Hf3TiO8 [Pmmm] / rev-vdW-DF2+U (remark: doubtful: it includes the strain energy of another functional's geometry) / ΔE relative to the Immm configuration: 5.737 meV/atom
orthorhombic GeSi3O8 [Cmmm] / r²SCAN (remark: doubtful: it includes the strain energy of another functional's geometry) / ΔE relative to the Immm configuration: -2.810 meV/atom
Sn3SiO8 [Immm], Imm2 order / rigid-ion Morse (force field) / ΔE relative to the Immm configuration: 0.000 meV/atom
orthorhombic Hf3SiO8 [Cmmm], Pmmm ordered phase / SevenNet-0 (machine-learned potential) / ΔE relative to the Immm configuration: -6.390 meV/atom
orthorhombic Sn3GeO8 [Pmmm] / MACE-MPA-0 (machine-learned potential) / ΔE relative to the Immm configuration: 17.04 meV/atom
monoclinic Li2PdO2 [C2/m] / MACE-MPA-0 (machine-learned potential) / ΔE relative to the Immm configuration: 208.4 meV/atom
HfZr3O8 [Cmmm] / GGA-PBEsol (remark: doubtful: it includes the strain energy of another functional's geometry) / ΔE relative to the Immm configuration: 0.046 meV/atom
monoclinic ZrTa2C3 [C2/c] / GGA-PBEsol (remark: doubtful: it includes the strain energy of another functional's geometry) / ΔE relative to the Immm configuration: -0.385 meV/atom
monoclinic Na3F2Cl [C2/m] / WC (remark: doubtful: it includes the strain energy of another functional's geometry) / ΔE relative to the Immm configuration: -7.409 meV/atom
orthorhombic Bi2TaSbO8 [Cmmm] / GGA-PBE / ΔE relative to the Immm configuration: 0.276 meV/atom